Calculated properties

r2SCAN predicts that TaCoZn3N4 (P1, No. 1) has a net magnetic moment μ of 0.22 μB per atom. r²SCAN+rVV10 gives Cr2Ni2Se5 (C2/m, No. 12) a density ρ of 6.34 g/cm3, a formation energy ΔEcp relative to the most competing phases of 9 meV per atom and a cohesive energy (E_coh) of 4.04 eV per atom. r²SCAN+U gives Cd4CuO5 (P-1, No. 2) a K0 of 137 GPa. r²SCANh gives RuZrO4 (I4_1md, No. 109) a computed E_gap of 1.12 eV. r²SCAN+rVV10 gives MgLi2As2 (C2/m, No. 12) a K0 of 51 GPa. r2SCAN gives MoW2N5 (Cm, No. 8) a density ρ of 10.71 g/cm3. r²SCAN+rVV10 gives WTaAuTe5 (C2/m, No. 12) a density ρ of 9.07 g/cm3, a formation energy ΔEcp relative to the most competing phases of 93 meV per atom, a cohesive energy (E_coh) of 4.26 eV per atom and an electronic DOS g(EF) of 0.32 per eV per atom. r²SCAN+rVV10 gives BiMnV2Te2 (P-3m1) an E_form of -0.35 eV per atom. r2SCAN gives Mg2SiO4(001) surface (Pmma, No. 51) a γ_surf of 0.99 J m⁻². derived from G₀W₀@HSE06 predicts that Pt8ReO32PS6 (P2, No. 3) has a one-shot GW bandgap correction ΔEg on top of HSE06 of 1.30 eV. r2SCAN gives Re2Ta2Ba3K2O13(010) surface (Cmcm, No. 63) a γ_surf of 0.45 J m⁻². r2SCAN predicts that h-MgO (P6_3/mmc, No. 194) has an E_form of -2.91 eV per atom. Experimentally, MgO (periclase, Fm-3m) has a formation enthalpy of -3.1181 eV/atom (298 K, coarse crystals).